Calculated properties

With r²SCAN+rVV10 and r²SCAN, we obtain for GaAlSb2 [R3m] (remark: signs depend on the cell's orientation) a piezoelectric strain coefficient (d15) of 2.5 pC/N, a piezoelectric strain coefficient (d22) of 1.4 pC/N, a piezoelectric strain coefficient (d31) of 0.9 pC/N and a piezoelectric strain coefficient (d33) of -1.8 pC/N.
Calculations on BaAg2SnSe2S2 [No. 5] with r²SCAN+rVV10 and r²SCAN (remark: signs depend on the cell's orientation) yield a piezoelectric strain coefficient (d34) of 3.6 pC/N and a piezoelectric strain coefficient (d36) of -2.0 pC/N.
With r²SCAN+U and HSE06, we obtain for ZnCrSF5 [P1] (remark: signs depend on the cell's orientation) a piezoelectric strain coefficient (d11) of -2.0 pC/N, a piezoelectric strain coefficient (d12) of -1.3 pC/N, a piezoelectric strain coefficient (d13) of -1.7 pC/N, a piezoelectric strain coefficient (d14) of 3.0 pC/N, a piezoelectric strain coefficient (d15) of -1.4 pC/N and a piezoelectric strain coefficient (d16) of 7.2 pC/N.
With r²SCAN+U and HSE06, we obtain for K2MnV2O7 [No. 113] (remark: signs depend on the cell's orientation) a piezoelectric strain coefficient (d14) of 0.9 pC/N and a piezoelectric strain coefficient (d36) of -5.6 pC/N.
Calculations on NaGdCoWO6 [No. 4] with r²SCAN+U and HSE06 (remark: signs depend on the cell's orientation) yield a piezoelectric strain coefficient (d14) of 1.1 pC/N, a piezoelectric strain coefficient (d16) of 1.9 pC/N, a piezoelectric strain coefficient (d21) of 1.9 pC/N, a piezoelectric strain coefficient (d22) of 1.4 pC/N, a piezoelectric strain coefficient (d23) of 0.8 pC/N and a piezoelectric strain coefficient (d25) of -2.6 pC/N.
Calculations on Ag3TaSe2S2 [No. 35] with r²SCAN+rVV10 and r²SCAN (remark: signs depend on the cell's orientation) yield a piezoelectric strain coefficient (d15) of 6.9 pC/N, a piezoelectric strain coefficient (d24) of -7.9 pC/N, a piezoelectric strain coefficient (d31) of 3.1 pC/N, a piezoelectric strain coefficient (d32) of -3.1 pC/N and a piezoelectric strain coefficient (d33) of -0.1 pC/N.
With DFT (r2SCAN), we obtain for CdBeSe2 [Pmc21] (remark: signs depend on the cell's orientation) a piezoelectric strain coefficient (d15) of -3.4 pC/N, a piezoelectric strain coefficient (d24) of -3.3 pC/N, a piezoelectric strain coefficient (d31) of -0.6 pC/N, a piezoelectric strain coefficient (d32) of -1.6 pC/N and a piezoelectric strain coefficient (d33) of 1.5 pC/N.
With r²SCAN+rVV10 and r²SCAN, we obtain for ZnAl2TeSe3 [P1] (remark: signs depend on the cell's orientation) a piezoelectric strain coefficient (d11) of -0.3 pC/N, a piezoelectric strain coefficient (d12) of -0.2 pC/N, a piezoelectric strain coefficient (d13) of 0.0 pC/N, a piezoelectric strain coefficient (d14) of 2.2 pC/N, a piezoelectric strain coefficient (d15) of 0.7 pC/N and a piezoelectric strain coefficient (d16) of 0.0 pC/N.
Calculations on Mg3InGaO6 [No. 160] with DFT (r2SCAN) (remark: signs depend on the cell's orientation) yield a piezoelectric strain coefficient (d15) of -1.1 pC/N, a piezoelectric strain coefficient (d22) of 1.1 pC/N, a piezoelectric strain coefficient (d31) of -1.1 pC/N and a piezoelectric strain coefficient (d33) of 3.3 pC/N.
Calculations on SrHfSi2O7 [C2] with DFT (r2SCAN) (remark: signs depend on the cell's orientation) yield a piezoelectric strain coefficient (d34) of -7.4 pC/N and a piezoelectric strain coefficient (d36) of -0.9 pC/N.
With DFT (r2SCAN), we obtain for La2Mo2O9 [P1] (remark: signs depend on the cell's orientation) a piezoelectric strain coefficient (d21) of 4.8 pC/N, a piezoelectric strain coefficient (d22) of -5.1 pC/N, a piezoelectric strain coefficient (d23) of -0.5 pC/N, a piezoelectric strain coefficient (d24) of 14.1 pC/N, a piezoelectric strain coefficient (d25) of -5.4 pC/N and a piezoelectric strain coefficient (d26) of -10.8 pC/N.
With r²SCAN+U and HSE06, we obtain for HfV3O9 [No. 9] (remark: signs depend on the cell's orientation) a piezoelectric strain coefficient (d31) of -1.8 pC/N, a piezoelectric strain coefficient (d32) of -2.3 pC/N, a piezoelectric strain coefficient (d33) of 1.6 pC/N and a piezoelectric strain coefficient (d35) of 0.0 pC/N.